First-principles data

HSE06 run on Mn1 O2 Se2 Sr2 Zn1 (#156) finished: R at 589 nm = 14.33 %, refractive index n (λ = 589 nm) = 2.218, imaginary refractive index (589 nm) = 0.001, refractive index n (λ = 193 nm) = 2.533, imaginary refractive index (193 nm) = 1.067
PBEsol run on Al2PSb (R-3m) finished: R at 589 nm = 47.90 %, refractive index n (λ = 589 nm) = 4.259, imaginary refractive index (589 nm) = 2.246, refractive index n (λ = 193 nm) = 0.705, imaginary refractive index (193 nm) = 2.591
revTPSS run on Al2 As1 In1 N1 P1 (#6), 1 + 1 superlattice finished: R at 589 nm = 28.00 %, refractive index n (λ = 589 nm) = 3.203, imaginary refractive index (589 nm) = 0.358, refractive index n (λ = 193 nm) = 1.808, imaginary refractive index (193 nm) = 2.381
r²SCAN run on Bi2 Ni1 Sn1 (#156) finished: R at 589 nm = 53.06 %, refractive index n (λ = 589 nm) = 2.600, imaginary refractive index (589 nm) = 3.033, refractive index n (λ = 193 nm) = 0.919, imaginary refractive index (193 nm) = 1.781
SG4 run on Ba1 Ca1 Mg4 Sb4 (#65), 1 + 1 superlattice finished: R at 589 nm = 49.25 %, refractive index n (λ = 589 nm) = 4.539, imaginary refractive index (589 nm) = 2.258, refractive index n (λ = 193 nm) = 0.609, imaginary refractive index (193 nm) = 2.020
LAK run on Ag3Au3Sn2 (Pmm2), 1 + 1 superlattice finished: R at 589 nm = 73.71 %, refractive index n (λ = 589 nm) = 2.089, imaginary refractive index (589 nm) = 4.716, refractive index n (λ = 193 nm) = 1.105, imaginary refractive index (193 nm) = 1.613
PBEsol run on Ta2Pd (I4/mcm) finished: R at 589 nm = 60.56 %, refractive index n (λ = 589 nm) = 3.137, refractive index n (λ = 193 nm) = 1.710, imaginary refractive index (193 nm) = 2.118
r²SCAN run on Ir1 Pb2 (#225) finished: R at 589 nm = 69.12 %, refractive index n (λ = 589 nm) = 2.819, imaginary refractive index (589 nm) = 4.683, refractive index n (λ = 193 nm) = 1.361, imaginary refractive index (193 nm) = 2.168
LDA run on Ni1 Pt1 Si1 (#129) finished: R at 589 nm = 51.89 %, refractive index n (λ = 589 nm) = 3.071, imaginary refractive index (589 nm) = 2.993, refractive index n (λ = 193 nm) = 1.871, imaginary refractive index (193 nm) = 1.960
r²SCAN run on Ti3Sb (Cmcm) finished: R at 589 nm = 54.43 %, refractive index n (λ = 589 nm) = 2.842, imaginary refractive index (589 nm) = 3.192, refractive index n (λ = 193 nm) = 1.827, imaginary refractive index (193 nm) = 2.276
r²SCAN run on Zn2InGaP2O2 (Pm), 1 + 1 superlattice finished: R at 589 nm = 25.62 %, refractive index n (λ = 589 nm) = 2.956, imaginary refractive index (589 nm) = 0.496, refractive index n (λ = 193 nm) = 2.064, imaginary refractive index (193 nm) = 2.112
rev-vdW-DF2 run on Ag1 O1 (#12) finished: R at 589 nm = 42.56 %, refractive index n (λ = 589 nm) = 2.339, imaginary refractive index (589 nm) = 2.267, refractive index n (λ = 193 nm) = 1.644, imaginary refractive index (193 nm) = 0.873